GaSe, neutral Ga antisite on the Se site in a sheet, 36-atom cell / PBEsol / highest spin moment of any atom: 0.128 Bohr magnetons
hexagonal WN [P-6m2, #187], S atom occupying a N lattice site, 1 in 18 / PBEsol / N(E) within ~0.4 eV of EF: 0.506 states/eV per atom
M'-TaYO4, neutral vacancy on the Ta sublattice, 24-atom cell, from the pure elements / PBEsol / defect formation energy: 17.6 eV
AlNaCs2Cl6 [Fm-3m, #225], neutral H interstitial defect, 30-atom cell / r²SCAN / computed width of the largest electronic gap close to EF: 1.827 eV / computed energy separation between the highest filled and lowest empty states: 1.543 eV
calcite-type CdCO3, neutral vacancy on the C sublattice, 30-atom cell / PBEsol / mean outward relaxation of the nearest neighbours around the defect: -0.481 Å / maximum host-atom displacement Δr_max: 1.161 Å
SbGe2 [P2] / PBEsol / calculated density: 6.846 g cm⁻³ / mean NN distance: 2.743 Å / unit-cell edge length a: 2.991 Å / lattice constant b: 23.37 Å / unit cell dimension c: 3.994 Å / cell angle beta (conventional cell): 111.9 °
ordered Mg0.5Zn0.5O [Pmn21, #31], Mn atom occupying a Zn lattice site, 1 in 8 / PBE / total magnetization of the cell: 5.001 Bohr magnetons / highest spin moment of any atom: 4.342 Bohr magnetons
HfZrC [Pmn21], Y substituting for Hf, 1 in 8 / r²SCAN / N(E) within ~0.4 eV of EF: 0.613 states/eV per atom